DFT results

Crystal & System & Theory & Remark & Weakening of adsorption relative to the clean surface (positive if weaker) [eV] \\
\hline
Ru(EtCp) adsorbed on Ru(10-15) precovered with 11.8 O per nm² & 1.35 nm² cell & optB88-vdW//rev-vdW-DF2 & the same calculation in rev-vdW-DF2 missed its lab check on clean surfaces; an adsorbate's ring lies on the surface, and has nearly left its metal; the search may have missed a lower arrangement of the layer; it binds differently on the clean surface & 1.35 \\
CH3OH adsorbed on Mo(321) with a precoverage of 3.0 (CH3)3CN nm⁻² & 1.67 nm² cell & RPBE//rev-vdW-DF2 & the same calculation in rev-vdW-DF2 missed its lab check on clean surfaces; the layer has a lower arrangement that the search missed; the search may have missed a lower arrangement of the layer; the clean surface's cell may differ in width & 0.46 \\